First-principles data

Formula  Functional  Interfacial work of separation [J m⁻²]  Shortest interfacial contact distance [Å]  Interfacial dipole energy [eV]
magnesium oxide (100)/aluminum antimonide (110)  r²SCAN+rVV10  0.441  1.82  -2.10